H in place of one Cu atom 3.6 Å below the Cu(100) surface, H sits at the side of the vacancy, whose formation is included by r2SCAN+rVV10 on rescaled rev-vdW-DF2 geometries (remark: the same calculation in rev-vdW-DF2 missed its lab check on pure metals) → substitution energy (H taken from gaseous ½ H2, Cu returned to solid Cu) 1.34 eV, segregation energy (from the like site 5.4 Å deep, negative if this site is favored) 0.03 eV
clean NiSi(010) (Pnma setting, b the shortest axis), B atom (bonded to 3 C, and to Si and Ni of the surface) of intact adsorbed BMe3, adsorption density 0.89 nm⁻² by PBEsol ΔSCF on r2SCAN+rVV10 geometries (remark: its lab check passed, but had no case like this; the thin slab distorts; the surface is metastable, as it has a lower form) → core-level B 1s binding energy (from the Fermi level, calibrated to one measured line) 189.51 eV
the product complex of the gas-phase ligand exchange GaH2(CH3) + AlH3 → GaH3 + AlH2(CH3), singlet by PW6B95-D3(BJ)//ωB97X-D3(BJ) (remark: not checked against measurements) → enthalpy at 298 K relative to the separated reactants -142.5 kJ/mol
monoclinic zirconium oxide (P2_1/c), substitutional N on the O site next to substitutional Al on the Zr site, charge +3, spin 1/2, on the O site with 3 Zr at a mean 2.09 Å, about C1 symmetry, nucleus: Zr with 7 O at 2.07 to 2.31 Å, 3.23 Å from the atom with the most spin by PBEsol on HSE06 geometries (remark: the isotropic part lacks core polarization) → axial ⁹¹Zr hyperfine coupling b (A∥ = a + 2b) -3.71 MHz
amorphous SiOCN network in which 11% of the atoms are hydrogen (simulation cell Si40O40N18C10H14), reaction Si-N + CH3OH → Si-OCH3 + H-N of one molecule with one Si-N bond, at one Si–N bond (1.74 Å) chosen for its low-lying transition state, where the attacked Si has 1 O and 3 N neighbors and the leaving N has 3 Si, at 110° and 115° to the bond by PBE0-D3(BJ) on r2SCAN+rVV10 geometries (remark: the glass is a bond-switching model; the attacked bond doesn't fully break) → theoretical gap of the cell at Γ (at the transition state) 6.04 eV, theoretical gap of the cell at Γ (in the product) 5.96 eV
initially bare Si0.5Ge0.5(100)-p(2×2) with buckled dimers after adsorption of 3.3 O per nm², in-plane supercell area: 1.23 nm2 by HSE06//r2SCAN+rVV10 (remark: a rebuilt layer, which a real surface needn't reach; one random arrangement of the alloy; r2SCAN+rVV10 missed its lab check on level shifts) → shift of the vacuum level from the unmodified surface (against the potential deep in the slab) 0.24 eV
(101) surface of α-cristobalite SiO2 with 4.9 Q³ silanols/nm², band of the Ge-O stretch of OH bonded to Ge (one mode per cell) at the reacting site before the step Ge-O-H* + HfCl4 → Ge-O-HfCl3* + HCl (earlier: GeCl4 binds at O-H and loses Cl as HCl, then H2O replaces the grafted group's Cl with OH, releasing HCl (three times)), slab model with a cell area of 1.6 nm² by r2SCAN+rVV10 → mean length of the stretching bonds 1.759 Å, Cartesian force constant between the bond's two atoms (along the bond) 22.2 eV/Å²
a-InGaZnO (In:Ga:Zn = 2:1:2), O atom (bonded to 1 Ga and 2 Zn; 2.73 Å from the defect) at an O vacancy with one H 2.2 Å away (charge -1; as H on metal; the missing O was bonded to 2 In and 1 Zn; the metals nearest to the vacant site are Zn at 1.7 Å, In at 2.0 Å, In at 2.4 Å, Zn at 2.9 Å and Ga at 3.5 Å) by r2SCAN (remark: not checked against measurements; a learned potential made the glass; metals trap two of the electrons, and in HSE06 such forms are almost never as stable as charge +1; without the cell's charged background, about 0.2 eV higher per unit of positive charge; with the core hole its sign may differ) → initial-state O 1s binding-energy shift (relative to its element's mean in the defect-free film) -0.04 eV, initial-state O 1s binding-energy shift (relative to the same atom without the defect) -0.08 eV
inward migration of F at the Si-terminated t-WSi2(112) surface, most weakly bound F adatom at a coverage of 4.8 atoms/nm² (4 per cell), the rest remaining adsorbed, from its most stable surface site to its most stable subsurface site within 2.15 Å of the surface by BEEF-vdW on rescaled rev-vdW-DF2 geometries (remark: not checked against measurements; the saddle leads to a state with another adatom moved) → overall barrier (without zero-point energy) 5.13 eV
H-terminated 4H-SiC(0001) (one H per surface Si atom), band of the Si-H stretch of SiH bonded to three C (4 modes per cell) at the reacting site after the step Si-H* + Hf(NMe2)4 → Si-Hf(NMe2)3* + HNMe2, slab model with a cell area of 1.0 nm² by PBEsol (remark: the product may have lower forms) → harmonic wavenumber (intensity-weighted mean) 2077 cm-1
hexagonal gallium(III) nitride (P6_3mc), recoil event initiated on the gallium sublattice, hexagonal wurtzite lattice, struck atom bound to 4 nitrogen atoms, cell of 192 atoms at 0 K, knocked towards one of them at roughly 3° to the bond line, 3° from heading straight for a bonded atom and 108° from the hexagonal axis, initial line of flight missing the nitrogen atom 1.9 Å ahead by 0.1 Å, a single recoil of 27.1 eV by HSE06 on r2SCAN geometries (remark: not checked against measurements) → energy stored in the relaxed damage 14.13 eV
gaseous WOCl4(thf), name: tetrachlorooxo(tetrahydrofuran)tungsten by binary-encounter-Bethe (BEB) theory on Hartree-Fock orbitals with an ωB97M-V threshold (remark: not checked against measurements; its ionization threshold is unsure) → electron-impact ionization rate coefficient (Maxwellian electrons, kT = 2 eV) 3.1e-16 m³/s, electron-impact ionization rate coefficient (Maxwellian electrons, kT = 3 eV) 3.4e-15 m³/s, electron-impact ionization rate coefficient (Maxwellian electrons, kT = 5 eV) 2.7e-14 m³/s, electron-impact ionization rate coefficient (Maxwellian electrons, kT = 10 eV) 1.7e-13 m³/s
silicon monovacancy near the interface of Al2O3 with the (001) face of silicon, 8.6 Å into the silicon beneath its Al2O3-covered top (001) surface (interface 1), position bonded to 4 Si by r2SCAN (remark: one site in one model; the defect moves or rebonds away from this site; the same calculation in HSE06 missed its lab check) → effective correlation energy U (charge -2) 0.77 eV
argutite (germanium oxide), substitutional Co on the Ge site, charge 0, spin 1/2, about D2h symmetry, nucleus: O with 2 Ge at 1.86 to 1.91 Å and 1 Co at 1.87 Å, 1.87 Å from the atom with the most spin, mean of 4 alike by r2SCAN on HSE06 geometries → quadrupole coupling eQVzz/h of ¹⁷O 8.30 MHz, net spin on the atom (in its Voronoi cell) 0.019 electrons
amorphous Ga2O3, O atom (bonded to 3 Ga; 2.55 Å from the defect) at an O vacancy holding one H (charge -1; as H on metal; the missing O was bonded to 3 Ga; nearest metals Ga at 1.5 Å, Ga at 1.8 Å, Ga at 2.2 Å, Ga at 3.3 Å and Ga at 3.4 Å) by r2SCAN (remark: not checked against measurements; a learned potential made the glass; metals trap two of the electrons; without the cell's charged background, about 0.2 eV higher per unit of positive charge; with the core hole its sign may differ) → initial-state O 1s binding-energy shift (relative to its element's mean in the defect-free film) -0.37 eV, initial-state O 1s binding-energy shift (relative to the same atom without the defect) -0.15 eV
Ge–O bond cleavage in GeF3-OGe(OH)3 (a cluster model of GeO2) by HF2⁻ in aqueous solution, 3 additional explicit water molecules, 1 M etchant, associative mechanism by ωB97M-V/C-PCM//B3LYP-D4 (remark: this method missed its lab check) → Gibbs energy barrier at 25 °C (largest rise from the reactants or any minimum reached first, even off the path) 49.9 kJ/mol, log10 of the Eyring rate per bond in s⁻¹ (25 °C, 1 mol/L of etchant) 4.1
uncovered (111) face of aluminum, surface Al atom (bonded to 7 Al, and to Cl of the adsorbate; 0.3 Å above the adsorbate-free surface's top heavy atom) beside intact adsorbed WCl5, adsorption density 0.91 nm⁻² by PBEsol ΔSCF on r2SCAN+rVV10 geometries (remark: its lab check passed, but had no case like this; may be in another magnetic state) → core-level Al 2p3/2 binding energy (from the Fermi level, calibrated to one measured line) 72.99 eV, core-level Al 2p3/2 binding-energy shift (relative to the substrate's own line) 0.35 eV
single zinc adatom supported on monolayer HfS2 in the 1T phase by PBEsol (remark: the same calculation in r2SCAN+rVV10 missed its lab check on metal adatoms) → adsorption energy from the free atom (negative if bound) -0.233 eV
a shorted capacitor of polar (Pca21) Hf0.5Zr0.5O2 (001) between W(110) electrodes, 8 cation planes thick, ordered alloy, bcc W strained to fit the film, abrupt single-domain model, polarization counted from cubic fluorite, with Mo in place of the metal of the electrode's first plane at its top interface, polarized toward the top interface by r2SCAN+rVV10 (remark: the same calculation in HSE06 missed its lab check) → electron barrier (interface that the polarization points away from) 1.52 eV, electron barrier (interface that the polarization points toward) 1.61 eV, hole barrier (interface that the polarization points away from) 3.10 eV, hole barrier (interface that the polarization points toward) 3.01 eV
amorphous In-Ga oxide (In:Ga = 1:5), O atom (bonded to 2 In and 1 Ga; 3.51 Å from the defect) at interstitial H (charge -1; as a hydroxyl; nearest metals Ga at 2.3 Å, Ga at 2.8 Å, Ga at 2.8 Å, Ga at 2.8 Å and Ga at 3.2 Å) by r2SCAN (remark: such values missed their lab check; a learned potential made the glass; the structure isn't a minimum in HSE06; metals trap two of the electrons, and in HSE06 such forms are almost never as stable as charge +1) → quadrupole coupling C_Q of ¹⁷O 5.51 MHz, field-gradient asymmetry η 0.24
bare Mo(110), surface Mo atom (bonded to H and 10 Mo; level with the adsorbate-free surface's top heavy atom; one of 2 alike) beside the adsorbed product of the step AlHMe2 → AlMe2* + H*, coverage 0.89 per nm² by PBEsol ΔSCF on r2SCAN+rVV10 geometries (remark: its lab check passed, but had no case like this; the product may have lower forms) → core-level Mo 3d5/2 binding energy (from the Fermi level, calibrated to one measured line) 227.71 eV, core-level Mo 3d5/2 binding-energy shift (relative to the substrate's own line) -0.19 eV
the reaction Rh(CH2CHCHCH2)(Cp)* → Rh(CH2CHCHCH2)* + (Cp)* on Rh(111) precovered with 5.7 NH per nm², 1.57 nm² cell by harmonic transition-state theory on r2SCAN+rVV10//rev-vdW-DF2 (remark: the same calculation in rev-vdW-DF2 missed its lab check on clean surfaces' barriers; an adsorbate's ring lies on the surface, and has nearly left its metal; an adsorbed state may be short-lived; the slab's lower magnetic state isn't used; may be too fast, as any rise to the separated fragments isn't counted) → log10 of the forward rate constant in s⁻¹ (200 °C) 11.9, log10 of the forward rate constant in s⁻¹ (300 °C) 12.1, log10 of the forward rate constant in s⁻¹ (400 °C) 12.2
Langmuir–Hinshelwood step RuCl4* + H* → RuCl3* + HCl* on the (0001) surface of Ru precovered with 11.8 H per nm², periodic surface cell of 1.02 square nanometres by harmonic transition-state theory on rev-vdW-DF2 (remark: this method missed its lab check on clean surfaces' barriers; the barrier may be too high, as the path starts above the reactants' lowest state; the barrier may be too low, as DFT didn't follow the whole path; DFT didn't follow the whole path; may be too fast, as any rise to the separated fragments isn't counted) → log10 of the forward rate constant in s⁻¹ (200 °C, per site at unit coverages) -8.9, log10 of the forward rate constant in s⁻¹ (300 °C, per site at unit coverages) -4.8, log10 of the forward rate constant in s⁻¹ (400 °C, per site at unit coverages) -1.9
a-InGaZnO (In:Ga:Zn = 1:2:1), O atom (bonded to 2 Ga and 1 Zn; 3.09 Å from the defect) at interstitial H (charge -1; as a hydroxyl; nearest metals Zn at 2.5 Å, Zn at 2.5 Å, Ga at 2.6 Å, Ga at 2.6 Å and Ga at 2.9 Å) by LAK on r2SCAN geometries (remark: such values missed their lab check; a learned potential made the glass; metals trap two of the electrons, and in HSE06 such forms are almost never as stable as charge +1; includes a lasting rearrangement of the glass) → quadrupole coupling C_Q of ¹⁷O 5.75 MHz